Simulation summary

## RuIr intermetallic [R3̄m, no. 166], (112̄0) face, 5.4 Å thick film
DFT-PBEsol results
remark: doubtful: it includes the strain energy of another functional's geometry
surface energy: 3.34 J/m2

## Al₅P₂As₃ [I4̄m2, no. 119], (100) face, 7.9 Å thick film
PET-MAD-S 1.6+D3(BJ) (machine-learned potential) results
surface energy: 1.04 J/m2

## Li₄Ca₄SbPAs₂ [Fmm2, no. 42]
PET-OMAD-S (machine-learned potential) results
remark: doubtful: the cell and its end members may not have kept one structure
energy of mixing from Li2Ca2PAs and Li2Ca2SbAs in the Pmm2 structure: 10.50 meV/atom

## RhCo intermetallic [R3̄m, no. 166], (112̄0) face, 6.5 Å thick film
DFT-PBEsol results
surface energy: 2.63 J/m2